Calculated properties

α-CaAlF5; r²SCAN (remark: without LO-TO splitting); highest Γ-point phonon frequency 698 cm-1
rhombohedral LiSr3NbO6 (R-3c); r²SCAN; one-dimensional r.m.s. amplitude of vibration of lithium atoms at 0 K 0.122 angstrom; one-dimensional r.m.s. amplitude of vibration of strontium atoms at 0 K 0.039 angstrom; one-dimensional r.m.s. amplitude of vibration of niobium atoms at 0 K 0.034 angstrom; one-dimensional r.m.s. amplitude of vibration of oxygen atoms at 0 K 0.064 angstrom
triclinic SrV4O10 (P-1); r2SCAN+U; maximum phonon frequency 1031 cm-1; arithmetic mean of the phonon frequencies 397 cm-1; Debye temperature from the first moment of the phonon density of states 762 K; width of the largest phonon bandgap 90 cm-1; ZPE 73.9 meV atom⁻¹; cv at 298 K 0.605 J/g·K
wolframite-type GaTaO4, evaluated at temperature T = 300 K; r²SCAN; median phonon MFP for thermal transport 41 nm; median group velocity of heat-carrying phonons 3.0 km s⁻¹; median lifetime of heat-carrying phonons 12 ps